Calculated properties

compound & space group & system & theory & remark & result \\
\hline
gaseous Ni(CO)2(N2) & - & name: dicarbonyl(dinitrogen)nickel & binary-encounter-Bethe (BEB) theory on Hartree-Fock orbitals with an ωB97M-V threshold & not checked against measurements; its ionization threshold is unsure; Hartree-Fock's electronic state may differ from DFT's & total electron impact ionisation cross-section at 50 eV 8.87 Å²; total electron impact ionisation cross-section at 70 eV 10.3 Å²; total electron impact ionisation cross-section at 100 eV 10.9 Å²; total electron impact ionisation cross-section at 200 eV 9.99 Å²; total electron impact ionisation cross-section at 500 eV 6.71 Å²; total electron impact ionisation cross-section at 1000 eV 4.33 Å² \\
gaseous SnCl3(SMe) & - & name: trichloro(methanethiolato)tin & ωB97M-V without VV10//ωB97X-D3(BJ) & - & dipole moment 2.58 D \\
amorphous InGaZnO_x (In/Ga/Zn molar ratio 1/3/2) & - & O atom (bonded to 2 Ga and 1 Zn at 1.87 to 2.04 Å), defect-free quenched configuration #2 & r2SCAN & such values missed their lab check; a learned potential made the glass & ¹⁷O quadrupole coupling C_Q (eQV_zz/h) 5.44 MHz; asymmetry parameter η of the electric field gradient tensor 0.11 \\
lanthanum- and scandium-doped Pca2_1 HfO2 with the two dopants on 6.25% and 6.25% of the cation sites respectively and 3.12% of the O sites vacant for charge compensation & - & σ = 0, Hf28La2Sc2O62 SQS (one configuration), homogeneous P reversal through Pbcm, O anions traversing the metal planes & PBEsol & the same calculation in r2SCAN+rVV10 missed its lab check; real films switch at far lower fields & forward-switching intrinsic Ec, from the steepest gradient of the energy–polarization path 17.9 MV/cm; ideal coercive field from the steepest point of the switching energy profile, backward 17.7 MV/cm \\
180° wall with an (010) wall plane in the polar o-phase (Pca2_1) of Zr0.750Ce0.250O2 & - & tetragonal order parameter reversed, polar layers in phase, local symmetry Pbca, one randomly generated arrangement with 168 sites & LDA on r2SCAN+rVV10 geometries & not checked against measurements & σDW 8 mJ/m²; mean barrier for the wall to move one step, held flat (with oxygen crossing the cation plane) 343 mJ/m² \\
amorphous InGaZnO_x (In/Ga/Zn molar ratio 2/1/1) & - & In atom (bonded to 5 O at 2.11 to 2.25 Å), defect-free quenched configuration #7 & r2SCAN & such values missed their lab check, which had only other elements; a learned potential made the glass & C_Q (e²qQ/h) of ¹¹⁵In -173 MHz; asymmetry parameter η of the electric field gradient tensor 0.82 \\
β-Si3N4(0001) with 6.0 NH2 per nm² and 6.0 NH per nm², after exchanging 0.7 NH2 per nm² for Cl & - & 1.50 nm² supercell & RPBE//r2SCAN+rVV10 & - & modification-induced vacuum level shift, measured against the potential deep inside the slab 0.27 eV \\
amorphous HfO2 with 6.7 OH per nm² & - & reaction Hf(NMe2)4 → HfC8H24N4(H)* (in which the surface's O-H bond parts, with what it took from the surface in brackets; Hf(NMe2)4 = tetrakis(dimethylamido)hafnium) at a full inhibitor layer of (dimethylamino)trimethylsilane (bound by SiMe3(NMe2) + H* → SiC3H9* + C2H7N; 2.5 per nm²), 1.19 nm² cell, gas at 10 Pa & transition-state theory on ωB97M-V//r2SCAN+rVV10 & not checked against measurements; one patch of a glass that a learned potential made; with estimated vibrations & Arrhenius activation energy for reaction from the adsorbed state (250 °C) 0.42 eV; log10 k_fwd (k_fwd in s⁻¹, adsorbed reactant) at 250 °C 6.8; log10 of the site-normalized forward reaction rate in s⁻¹ at 250 °C, treating the reaction as irreversible -0.8 \\
O3 adsorbed on bare wurtzite ZnO(10-10) & - & coverage 0.75 per nm², intact & r2SCAN+rVV10 & the gap nearly closes, so it's sensitive to the cell and method & non-local dispersion part of the adsorption energy -0.17 eV; zero-point energy change upon adsorption (ΔZPE) 0.03 eV; ω_max of the adsorbate (harmonic) 999 cm⁻¹ \\
aqueous-phase ligand exchange [Fe(H2O)6]²⁺ + C3H3N2⁻ → [Fe(C3H4N2)(OH)(H2O)4]⁺ + H2O & - & ligand, in any protonation state: imidazole & ωB97M-V/C-PCM//B3LYP-D4 with no outer waters & the same calculation in ωB97M-V/SMD missed its lab check & decadic logarithm of the complexation constant at 25 °C 15.4 \\
one Cu atom on defect-free freestanding single-layer 1T-HfSe2 & - & - & RPBE on r2SCAN+rVV10 geometries & the same calculation in r2SCAN+rVV10 missed its lab check; may not be converged & transition-state energy relative to the isolated atom, for passage through the sheet -0.09 eV \\
excess oxygen atom in a-Ru50Ta50 & - & in one cell, at the most stable site, with nearby atoms Ta 2.10, Ta 2.11, Ta 2.11, Ta 2.12, Ru 2.39 Å away & r2SCAN & a learned potential made the glass & oxygen vibrational wavenumber in the fixed host (lowest of three modes) 345 cm⁻¹; middle of the three O normal-mode frequencies in a rigid host 417 cm⁻¹; O vibrational frequency (frozen host, highest of three modes) 524 cm⁻¹ \\
bare Mo(110) substrate & - & ordered monolayer of the thiol C10H5F17S (R-SH → RS* + ½ H2, R = 1H,1H,2H,2H-perfluorodecyl), surface density 2.86 molecules per nm², 1 in each cell & optB88-vdW on rev-vdW-DF2 geometries & not checked against measurements & ΔE_rxn per molecule (vs uncoated surface + gas, negative if favourable) -3.58 eV \\
gas-phase reaction Se(SH)2 → Se(SH) + SH & - & - & a collision-limit estimate on CCSD(T)//PBE0-D3(BJ) & not checked against measurements & upper-bound log10 k(p→∞) at 200 °C, with k in s⁻¹ -5.5; upper-bound log10 k(p→∞) at 300 °C, with k in s⁻¹ -1.5; upper-bound log10 k(p→∞) at 400 °C, with k in s⁻¹ 1.3 \\
dried amorphous SiO2, with strained, exposed Si and 1.4 free OH per nm² & - & C atom (bonded to 3 H and N; one of 4 alike) of intact adsorbed SiMe2(NMe2)2, coverage 0.69 per nm² & r2SCAN+rVV10 & one small patch, and a learned potential made the glass; the surface is metastable, as it has a lower form & smallest bonded C–H distance 1.08 Å; d_max(C–H) 1.09 Å; C-N bond distance 1.51 Å; height h above the top non-H atom of the adsorbate-free slab 0.5 Å \\
Cu on Mo's site in free-standing monolayer 2H-MoS2 & - & - & HSE06 & such values missed their lab check & (-/2-) charge transition level above the VBM 2.46 eV; (-/2-) charge transition level below the CBM -0.23 eV; vacuum-aligned ε(-1/-2) -3.92 eV \\
alpha-Al2O3 & R-3c & Pt on Al's site, charge +1, no free-carrier scattering, 1e20 defects/cm³, 300 K, relaxation-time approximation & r2SCAN + T-matrix and Boltzmann transport & this method missed its lab check on dopants that give free carriers; the defect's scattering is probably a little low & vibrational frequency below which modes carry 50% of the phonon heat flux 4.8 THz; cutoff phonon mean free path for 50% accumulation of κ_lat 26 nm \\
an N vacancy near the interface of Si3N4 on the polar faces of Al0.25Ga0.75N & - & 5.3 Å into the amorphous Si3N4 from interface 2, the N face, (000-1), of Al0.25Ga0.75N against Si3N4, at a site bonded to 3 Si & TASK & one site in one model; includes a wider rearrangement of the stack; not converged with the cell's size; the same calculation in HSE06 missed its lab check & U_eff (q = +2) -0.33 eV \\
bare Cu(100) substrate & - & ordered monolayer of the thiol C12H23F3S (R-SH → RS* + ½ H2, R = 12,12,12-trifluorododecyl), surface density 3.94 molecules per nm², 1 in each cell & rev-vdW-DF2 & this kind of calculation missed its lab check; without the metal adatoms that real thiolates bind; such changes were mostly too negative & WF shift vs. uncoated substrate -0.37 eV \\
p(2×2)-O/Ir(111) (0.25 ML, fcc hollow) & - & surface Ir atom (bonded to H and 9 Ir; 1.2 Å below the adsorbate-free surface's top heavy atom; one of 2 alike) beside intact adsorbed ZrCp(NMe2)3, areal coverage of 0.98 per square nanometer & r2SCAN+rVV10 & - & Ir-H bond distance 1.72 Å; shortest Ir-Ir bond distance 2.69 Å; maximum bond distance r_max(Ir–Ir) 2.73 Å \\
CHCHCO* + O* → CCHCO* + OH* on Rh(111) & - & - & r2SCAN+rVV10//rev-vdW-DF2 & the same calculation in rev-vdW-DF2 missed its lab check; the slab's lower magnetic state isn't used & activation energy relative to the separately adsorbed reactants 1.42 eV \\
bare Au(111) & - & ordered monolayer of the phosphonic acid C10H6F17O3P (R-PO(OH)2 → RPO3H* + ½ H2, R = 1H,1H,2H,2H-perfluorodecyl) & BEEF-vdW on rev-vdW-DF2 geometries & not checked against measurements; without the herringbone reconstruction; a small difference, which magnifies errors & differential reaction energy per molecule from 2.29 to 2.75 molecules/nm² (negative = favorable) -1.2 eV; differential reaction energy per molecule from 2.75 to 3.43 molecules/nm² (negative = favorable) -0.7 eV \\
a shorted capacitor of polar (Pca21) Hf0.5Zr0.5O2 (001) between Ni(001) electrodes & - & 8 cation planes thick, ordered alloy, fcc Ni strained to fit the film, abrupt single-domain model, polarization counted from cubic fluorite & RPBE on r2SCAN+rVV10 geometries & the same calculation in HSE06 missed its lab check & n-type SBH (polarization away from the interface) 1.87 eV; Φn (P pointing toward the interface) 2.04 eV; φBp at the interface where P points from the electrode into the film 2.28 eV; EF − EV at the interface that the polarisation points towards 2.11 eV \\
(2,4-dimethylpentadienyl)(ethylcyclopentadienyl)ruthenium adsorbed on Ru(0001), with a quarter layer of O in hcp hollows (2×2) & - & 0.99 intact molecules per nm² & rev-vdW-DF2 & not checked against measurements & E_ads (negative for stable adsorption) -1.29 eV \\
gas-phase reaction [In(OtBu)]2 → 2 In(OtBu) & - & - & ωB97M(2)//PBE0-D3(BJ) & not checked against measurements & ΔH_298K of dissociation 149.8 kJ/mol \\
GaP & - & Cr at an interstitial site (Cr_i), growth conditions chosen to minimise the dopant's formation energy, Cr chemical potential -0.14 eV referenced to the element & r2SCAN with HSE06 band edges & a lower state may be missing; the defect may not keep this charge in a larger cell; an unsure finite-size correction; not checked against measurements & formation energy (charge +3, Fermi level at VBM) 1.71 eV \\
amorphous InGaZnO4 of low density (4.75 g/cm³) & - & Ga atom (bonded to 4 O at 1.83 to 1.90 Å) (the lower in coupling of 2 such), defect-free, quenched sample 3 & HSE06 on r2SCAN geometries & such values missed their lab check; a learned potential made the glass & C_Q (e²qQ/h) of ⁷¹Ga -18.8 MHz \\
OH/H-terminated Si(100)-(2×1) (one of each per dimer, all OH on the same side of the dimer row) & - & surface O atom (bonded to H, and to B of the adsorbate; donating an H bond to O; 0.7 Å above the adsorbate-free surface's top heavy atom) beside reacted BCl3 (split into BCl2HO (with OH from the slab, with no bond to the surface) and Cl (on Si)), areal coverage of 0.85 per square nanometer & r2SCAN ΔSCF on r2SCAN+rVV10 geometries & its lab check passed, but had no case like this; other products may be lower & EB(O 1s) (adsorbate-free surface E_vac = 0, calibrated to one experimental line) 537.05 eV \\
amorphous ternary oxide containing indium and zinc in a mole ratio of 1 to 3 & - & 19 O atoms (those within 4 Å of the defect) at an O vacancy holding one H (charge -1; as H on metal; the missing O was bonded to 4 Zn; nearest metals Zn at 1.3 Å, Zn at 1.7 Å, Zn at 1.7 Å, Zn at 2.8 Å and In at 3.3 Å) & r2SCAN & not checked against measurements; a learned potential made the glass; it may ionize in a larger cell; metals trap two of the electrons, and in HSE06 such forms are almost never as stable as charge +1; includes a lasting rearrangement of the glass; without the cell's charged background, about 0.2 eV higher per unit of positive charge & average defect-induced change in the initial-state O 1s binding energy of the same atoms -0.07 eV \\
N(Si)2 dangling-bond defect near the interfaces of Si3N4 with the polar faces of GaN & - & amorphous Si3N4 on GaN(0001) (Ga face), interface no. 1, 3.3 Å from the interface into the Si3N4 & HSE06 & one site in one model; the glass itself may hold the carrier; the defect moves or rebonds away from this site; this method missed its lab check; includes rebonding & vertical charge transition level above the GaN VBM (charge 0 → -1) 2.53 eV; ΔQ between the relaxed geometries of charge states 0 and -1 5.3 amu^½ Å \\
clean tungsten (110) surface & - & reaction Mo(C6H6)2 → Mo(C6H6)* + C6H6* at a full inhibitor layer of acetic acid (bound by AcOH → C2H3O2* + ½ H2; 7.4 per nm²), surface cell area 1.48 nm² & optB88-vdW//r2SCAN+rVV10 & not checked against measurements; a structure isn't fully relaxed; a surface atom is drawn up, over an unknown barrier; from a constrained structure, not a true saddle; includes a rearrangement of the surface; its electronic state is in doubt; the inhibitors move aside, over an unknown barrier & ΔETS (vs. separated reactants) 8.65 eV; ETS(inhibited) − ETS(uninhibited), each at its best site 11.43 eV \\
CH3N* → CH3* + N* on the Al-terminated θ-CuAl2(001) surface & - & - & RPBE//rev-vdW-DF2 & - & forward activation barrier from the adsorbed reactant 1.76 eV \\